Mg3MoAs4 (Pmn21, #31) by mBJ (remark: doubtful) => hole mass (harmonic mean over directions) 0.762 m_e
BaMgSbF (P4/nmm) by MS-PBEl => calculated band gap 1.40 eV